Computed values

[DFT (r2SCAN)] Al5Rh4Zn [P4/mmm]: plasma frequency ω_p = 4.29 eV, √⟨v_F²⟩ = 5.76 ×10⁵ m/s, ρλ = 16.9 ×10⁻¹⁶ Ω m², smallest intraband plasma frequency = 4.20 eV, maximum plasma frequency = 4.47 eV, product of resistivity and electron mean free path along the most favourable axis = 16.4 ×10⁻¹⁶ Ω m²
[r2SCAN+rVV10] Ca2HfSb4Sc [P2/m]: plasma frequency ω_p = 2.98 eV, √⟨v_F²⟩ = 6.11 ×10⁵ m/s, ρλ = 35.5 ×10⁻¹⁶ Ω m², smallest intraband plasma frequency = 2.26 eV, maximum plasma frequency = 3.30 eV, product of resistivity and electron mean free path along the most favourable axis = 28.6 ×10⁻¹⁶ Ω m²